Task: estimate the DFT-HSE06 result for the Ru_Al defect in wurtzite AlN (P6₃mc, No. 186) (charge -2, spin 3/2, about C3v symmetry, nucleus: Al with 4 N at 1.82 to 1.91 Å, 3.27 Å from the atom with the most spin, mean of 3 alike).
Answer: ²⁷Al quadrupolar coupling constant -5.65 MHz, η 0.01, Voronoi spin population of the atom 0.009 electrons, spin-up minus spin-down s occupation in the atom's PAW sphere 0.001 electrons, p-orbital spin population in the atom's PAW sphere 0.001 electrons and N_d↑ − N_d↓ in the atom's PAW sphere 0.002 electrons